Computed values

At the r2SCAN-D4/SMD//B3LYP-D4 level, the aqueous cleavage of the Si-N bond of Si(CH3)(NH2)2-NHSiH3 (a cluster model of SiCN) by HF (3 further explicit waters, etchant at 1 mol/L, associative path) (remark: this method missed its lab check) shows a Gibbs free energy of the third intermediate (adduct) relative to the separated reactants at 25 °C of -53.8 kJ/mol, a ΔG‡ of TS4 measured from the separated reactants (Si–F bond-forming step, 25 °C) of -12.9 kJ/mol, a Gibbs free energy of the fourth intermediate (adduct) relative to the separated reactants at 25 °C of -44.8 kJ/mol, a free-energy difference at 25 °C (fifth intermediate, an adduct, minus separated reactants) of -9.0 kJ/mol, a Gibbs energy of the sixth transition state relative to the separated reactants (H transfer, 25 °C) of -10.0 kJ/mol and a ΔG(isolated reactants → adduct IM6) at 25 °C of -14.8 kJ/mol.
At the ωB97M-V/C-PCM//B3LYP-D4 level, the aqueous cleavage of the Si-N bond of Si(NHSiH3)2F-NHSiH3 (a cluster model of silicon nitride) by NH3 (3 further explicit waters, etchant at 1 mol/L, associative path) (remark: this method missed its lab check) shows a Gibbs free energy of the third intermediate (adduct) relative to the separated reactants at 25 °C of 62.4 kJ/mol, a Gibbs free energy of the fourth transition state (Si-N bond cleavage) relative to the separated reactants at 25 °C of 74.4 kJ/mol and a G(product complex) − G(separated reactants) at 25 °C of 4.2 kJ/mol.
At the LC-ωPBE-D3(BJ)/SMD//B3LYP-D4 level, the reaction of H2O2 with Ge(OH)F2–OGe(OH)3 (model compound for GeO2) in water that cleaves the Ge–O linkage but not the reagent's O–O bond (3 added explicit waters, c(etchant) = 1 mol/L, along the associative path) (remark: this method missed its lab check) shows a Gibbs free energy of the third intermediate (adduct) relative to the separated reactants at 25 °C of 20.3 kJ/mol, a ΔG‡ of TS4 (H transfer) measured from the separated reactants at 25 °C of 24.9 kJ/mol, a Gibbs free energy of the fourth intermediate (adduct) relative to the separated reactants at 25 °C of 21.8 kJ/mol, a Gibbs free energy of the fifth transition state (Ge–O bond cleavage) relative to the separated reactants at 25 °C of 35.8 kJ/mol and a G(product complex) − G(separated reactants) at 25 °C of 21.1 kJ/mol.
At the ωB97M-V/C-PCM//B3LYP-D4 level, HF2⁻-mediated Si–N bond breaking in the Si(NHSiH3)F2-NHSiH3 cluster model of silicon nitride in water (3 added explicit waters, c(etchant) = 1 mol/L, along the associative path) (remark: this method missed its lab check) shows a Gibbs free energy of the third intermediate (adduct) relative to the separated reactants at 25 °C of -27.5 kJ/mol, a Gibbs free energy of the fourth intermediate (adduct) relative to the separated reactants at 25 °C of -28.5 kJ/mol, a Gibbs free energy of the fourth transition state (Si-N bond cleavage) relative to the separated reactants at 25 °C of -15.8 kJ/mol and a G(product complex) − G(separated reactants) at 25 °C of -67.6 kJ/mol.
According to PBE0-D3(BJ)/SMD//B3LYP-D4, Si-O hydrolysis aided by H2NCH2CH2NH2 (aqueous, SiO2 modeled as the cluster SiF3-OSi(OH)3) (3 added explicit waters, c(etchant) = 1 mol/L, along the associative path) (remark: this method missed its lab check) has a Gibbs free energy of the third intermediate (adduct) relative to the separated reactants at 25 °C of -48.7 kJ/mol, a ΔG(TS4) vs. separated reactants (Si-O breaks, H transfer, 25 °C) of -18.7 kJ/mol and a G(product complex) − G(separated reactants) at 25 °C of -58.3 kJ/mol.
According to PBE0-D3(BJ)/SMD//B3LYP-D4, the aqueous cleavage of the Si-O bond of SiF3-OB(OH)3⁻ (a cluster model of borosilicate glass) by acid hydrolysis with H3O⁺ (3 added explicit waters, c(etchant) = 1 mol/L, along the associative path) (remark: this method missed its lab check) has a Gibbs free energy of the third intermediate (adduct) relative to the separated reactants at 25 °C of 1.5 kJ/mol, a Gibbs free energy of the fourth transition state (Si-O bond cleavage) relative to the separated reactants at 25 °C of 12.9 kJ/mol and a G(product complex) − G(separated reactants) at 25 °C of -0.7 kJ/mol.
According to ωB97M-V/SMD//B3LYP-D4, the aqueous cleavage of the Si-O bond of Si-OH at a corner of the cage Si4O6, whose other corners bear H (a cluster model of SiO2) by F⁻ (3 further explicit waters, etchant at 1 mol/L, associative path) (remark: this method missed its lab check) has a Gibbs free energy of the third intermediate (adduct) relative to the separated reactants at 25 °C of 10.7 kJ/mol and a Gibbs free energy of the fourth transition state (Si-O bond cleavage) relative to the separated reactants at 25 °C of 17.4 kJ/mol.
At the r2SCAN-D4/SMD//B3LYP-D4 level, the aqueous cleavage of the Si-N bond of Si(NH2)F2-N(SiH3)2 (a cluster model of silicon nitride) by HF2⁻ (3 further explicit waters, etchant at 1 mol/L, associative path) (remark: this method missed its lab check) shows a Gibbs free energy of the third intermediate (adduct) relative to the separated reactants at 25 °C of -47.7 kJ/mol, a ΔG‡ of TS4 (H transfer) measured from the separated reactants at 25 °C of -15.3 kJ/mol, a Gibbs free energy of the fourth intermediate (adduct) relative to the separated reactants at 25 °C of -51.6 kJ/mol, a free energy of TS5 (2 H transfers) relative to isolated reactants at 25 °C of -27.0 kJ/mol, a free-energy difference at 25 °C (fifth intermediate, an adduct, minus separated reactants) of -46.4 kJ/mol and a G(TS6, Si-N breaking) − G(separated reactants) at 25 °C of -32.5 kJ/mol.
According to r2SCAN-D4/SMD//B3LYP-D4, the aqueous cleavage of the Si-O bond of Si(OSiH3)2(NH2)-OSiH3 (a cluster model of silicon oxynitride) by H3PO4 (3 further explicit waters, etchant at 1 mol/L, associative path) (remark: this method missed its lab check) has a Gibbs free energy of the third intermediate (adduct) relative to the separated reactants at 25 °C of 14.2 kJ/mol, a Gibbs free energy of the fourth intermediate (adduct) relative to the separated reactants at 25 °C of 14.9 kJ/mol, a Gibbs free energy of the fourth transition state (Si-O bond cleavage) relative to the separated reactants at 25 °C of 26.4 kJ/mol and a G(product complex) − G(separated reactants) at 25 °C of -7.4 kJ/mol.
At the r2SCAN-D4/SMD//B3LYP-D4 level, OH⁻-mediated Si–N bond breaking in the Si(OH)3-NH2 cluster model of silicon nitride in water (3 added explicit waters, c(etchant) = 1 mol/L, along the associative path) (remark: this method missed its lab check) shows a Gibbs free energy of the third intermediate (adduct) relative to the separated reactants at 25 °C of -13.4 kJ/mol, a Gibbs free energy of the fourth transition state (Si-N bond cleavage) relative to the separated reactants at 25 °C of -9.7 kJ/mol and a G(product complex) − G(separated reactants) at 25 °C of -57.8 kJ/mol.
According to PBE0-D3(BJ)/SMD//B3LYP-D4, aqueous Si-Ge scission with HF2⁻ as the etching species (SiF3-GeH3 cluster for SiGe) (3 added explicit waters, c(etchant) = 1 mol/L, along the associative path) (remark: this method missed its lab check) has a Gibbs free energy of intermediate 3 (bond cleaved, new group on the central atom) relative to the separated reactants at 25 °C of 4.6 kJ/mol and a Gibbs free energy change at 25 °C from the separated reactants to transition state 4 (in which 2 H transfers occur) of 6.2 kJ/mol.
At the LC-ωPBE-D3(BJ)/SMD//B3LYP-D4 level, Si–N bond cleavage by F⁻ in the silicon nitride cluster model Si(NH2)2F-NHSiH3 in aqueous solution (4 added explicit waters, c(etchant) = 1 mol/L, along the associative path) (remark: this method missed its lab check) shows a Gibbs free energy of the third intermediate (adduct) relative to the separated reactants at 25 °C of 26.9 kJ/mol, a Gibbs free energy of the fourth intermediate (adduct) relative to the separated reactants at 25 °C of 42.4 kJ/mol, a Gibbs free energy of the fifth transition state (Si–N bond cleavage) relative to the separated reactants at 25 °C of 60.1 kJ/mol and a G(product complex) − G(separated reactants) at 25 °C of -14.3 kJ/mol.
At the ωB97M-V/C-PCM//B3LYP-D4 level, the aqueous cleavage of the Si-N bond of Si(CH3)(NH2)2-NHSiH3 (a cluster model of SiCN) by water (helped by H3PO4) (3 further explicit waters, etchant at 1 mol/L, associative path) (remark: this method missed its lab check) shows a Gibbs free energy of the third intermediate (adduct) relative to the separated reactants at 25 °C of 3.1 kJ/mol, a Gibbs free energy of the fourth transition state (Si-N bond cleavage) relative to the separated reactants at 25 °C of 13.4 kJ/mol and a G(product complex) − G(separated reactants) at 25 °C of -69.7 kJ/mol.
According to PBE0-D3(BJ)/SMD//B3LYP-D4, H2F3⁻-mediated Si–N bond breaking in the SiF3-NHSiH3 cluster model of silicon nitride in water (3 added explicit waters, c(etchant) = 1 mol/L, along the associative path) (remark: this method missed its lab check) has a Gibbs free energy of the third intermediate (adduct) relative to the separated reactants at 25 °C of -51.9 kJ/mol, a ΔG‡ of TS4 (H transfer) measured from the separated reactants at 25 °C of -38.5 kJ/mol, a Gibbs free energy of the fourth intermediate (adduct) relative to the separated reactants at 25 °C of -41.4 kJ/mol, a Gibbs free energy of the fifth transition state (Si–N bond cleavage) relative to the separated reactants at 25 °C of -14.9 kJ/mol and a G(product complex) − G(separated reactants) at 25 °C of -54.9 kJ/mol.
According to PBE0-D3(BJ)/SMD//B3LYP-D4, F⁻-induced Si–N scission of Si(OSiH3)3-NHSiH3 (SiON cluster model) in water (3 added explicit waters, c(etchant) = 1 mol/L, along the associative path) (remark: this method missed its lab check) has a Gibbs free energy of the third intermediate (adduct) relative to the separated reactants at 25 °C of 38.5 kJ/mol, a Gibbs free energy of the fourth transition state (Si-N bond cleavage) relative to the separated reactants at 25 °C of 48.3 kJ/mol and a G(product complex) − G(separated reactants) at 25 °C of 13.6 kJ/mol.
At the PBE0-D3(BJ)/SMD//B3LYP-D4 level, the aqueous cleavage of the Si-N bond of SiF3-NHSiH3 (a cluster model of silicon nitride) by NH2O⁻ (3 further explicit waters, etchant at 1 mol/L, associative path) (remark: this method missed its lab check) shows a Gibbs free energy of the third intermediate (adduct) relative to the separated reactants at 25 °C of -20.6 kJ/mol, a Gibbs free energy of the fourth intermediate (adduct) relative to the separated reactants at 25 °C of -43.3 kJ/mol, a free-energy difference at 25 °C (fifth intermediate, an adduct, minus separated reactants) of -68.8 kJ/mol and a G(product complex) − G(separated reactants) at 25 °C of -79.7 kJ/mol.
According to r2SCAN-D4/SMD//B3LYP-D4, the breaking of the germanium–oxygen bond of Ge(OH)2F-OSiH3, a cluster mimicking the oxide formed from SiGe, by the F⁻ ion in water (3 added explicit waters, c(etchant) = 1 mol/L, along the associative path) (remark: this method missed its lab check) has a Gibbs free energy of the third intermediate (adduct) relative to the separated reactants at 25 °C of 6.0 kJ/mol, a Gibbs free energy of the fourth transition state (Ge-O bond cleavage) relative to the separated reactants at 25 °C of 9.7 kJ/mol and a G(product complex) − G(separated reactants) at 25 °C of -22.9 kJ/mol.
At the r2SCAN-D4/SMD//B3LYP-D4 level, the cleavage of the Si–O bond by NH3 in water for the Si(OH)2F-OSiH3 cluster model of SiO2 (3 added explicit waters, c(etchant) = 1 mol/L, along the associative path) (remark: this method missed its lab check) shows a Gibbs free energy of the third intermediate (adduct) relative to the separated reactants at 25 °C of 76.4 kJ/mol, a Gibbs free energy of the fourth transition state (Si-O bond cleavage) relative to the separated reactants at 25 °C of 83.3 kJ/mol and a G(product complex) − G(separated reactants) at 25 °C of 27.2 kJ/mol.
According to PBE0-D3(BJ)/SMD//B3LYP-D4, the breaking of the Si–N bond by two molecules of aqueous HF in a Si(NH2)2(OH)-NHSiH3 cluster representing silicon nitride (3 extra explicit H2O, [preassociated etchant] = 1 M, associative mechanism) (remark: this method missed its lab check) has a Gibbs free energy of the third intermediate (adduct) relative to the separated reactants at 25 °C of -95.1 kJ/mol, a Gibbs free energy of the fourth intermediate (adduct) relative to the separated reactants at 25 °C of -60.0 kJ/mol, a TS5 Gibbs free energy w.r.t. reactants at infinite separation (H transfer, 25 °C) of -56.0 kJ/mol, a free-energy difference at 25 °C (fifth intermediate, an adduct, minus separated reactants) of -56.8 kJ/mol, a G(TS6, Si-N breaking) − G(separated reactants) at 25 °C of -45.6 kJ/mol and a G(product complex) − G(separated reactants) at 25 °C of -120.0 kJ/mol.
According to r2SCAN-D4/SMD//B3LYP-D4, the cleavage of the Ti–O bond by H3PO4 in water for the Ti(OH)3-OTi(OH)3 cluster model of TiO2 (3 extra explicit H2O, [etchant] = 1 M, incoming ligand coordinates to the metal first) (remark: this method missed its lab check; includes the metal's uptake of water; the metal may hold too few waters; forms with a further bridge, which can be much lower, were left out) has a Gibbs energy ΔG at 25 °C of the third intermediate referenced to the separated reactants (uncleaved bond, new ligand other than water at the metal centre) of -17.4 kJ/mol and a G(product complex) − G(separated reactants) at 25 °C of 2.2 kJ/mol.
At the ωB97M-V/C-PCM//B3LYP-D4 level, the aqueous cleavage of the Ge-N bond of Ge(OH)3-NH2 (a cluster model of the oxidised surface of a nitride of Ge) by H2O2 (keeping its O-O bond) (3 further explicit waters, etchant at 1 mol/L, associative path) (remark: this method missed its lab check) shows a Gibbs free energy of the third intermediate (adduct) relative to the separated reactants at 25 °C of 9.0 kJ/mol, a Gibbs free energy of the fourth transition state (Ge-O bond cleavage) relative to the separated reactants at 25 °C of 12.4 kJ/mol, a Gibbs free energy of the fourth intermediate (adduct) relative to the separated reactants at 25 °C of -24.7 kJ/mol, a Gibbs free energy of the fifth transition state (Ge–N bond cleavage) relative to the separated reactants at 25 °C of 9.6 kJ/mol and a G(product complex) − G(separated reactants) at 25 °C of -14.8 kJ/mol.
According to PBE0-D3(BJ)/SMD//B3LYP-D4, the silicon nitride wet-etch step in which water, aided by H2SO4, cleaves the Si-N bond of the model cluster SiF3-NHSiH3 in aqueous solution (3 extra explicit H2O, [preassociated etchant] = 1 M, associative mechanism) (remark: this method missed its lab check) has a Gibbs free energy of the third intermediate (adduct) relative to the separated reactants at 25 °C of -21.9 kJ/mol, a Gibbs free energy of the fourth intermediate (adduct) relative to the separated reactants at 25 °C of -5.7 kJ/mol, a Gibbs energy of the fifth transition state relative to the separated reactants (Si-O breaks and H transfer, 25 °C) of 14.3 kJ/mol, a free-energy difference at 25 °C (fifth intermediate, an adduct, minus separated reactants) of -12.5 kJ/mol and a G(product complex) − G(separated reactants) at 25 °C of -25.7 kJ/mol.
According to ωB97M-V/SMD//B3LYP-D4, F⁻-mediated aqueous Si–N bond hydrolysis in the Si(NH2)2F-NHSiH3 cluster model of SiN_x (3 added explicit waters, c(etchant) = 1 mol/L, along the associative path) (remark: this method missed its lab check) has a Gibbs free energy of the third intermediate (adduct) relative to the separated reactants at 25 °C of 36.9 kJ/mol, a Gibbs free energy of the fourth transition state (Si-N bond cleavage) relative to the separated reactants at 25 °C of 41.1 kJ/mol and a G(product complex) − G(separated reactants) at 25 °C of -38.3 kJ/mol.
At the ωB97M-V/SMD//B3LYP-D4 level, the attack of HF2⁻(aq) that breaks the Y–O bond of Y(OH)2(H2O)-OSi(OH)3 (a cluster representing yttrium silicate) (3 extra explicit H2O, [etchant] = 1 M, incoming ligand coordinates to the metal first) (remark: this method missed its lab check; includes the metal's uptake of water; the metal may hold too few waters; forms with a further bridge, which can be much lower, were left out) shows a Gibbs energy ΔG at 25 °C of the third intermediate referenced to the separated reactants (uncleaved bond, new ligand other than water at the metal centre) of -92.9 kJ/mol, a Gibbs free energy of the fourth transition state (Y-O bond cleavage) relative to the separated reactants at 25 °C of -64.1 kJ/mol and a G(product complex) − G(separated reactants) at 25 °C of -69.2 kJ/mol.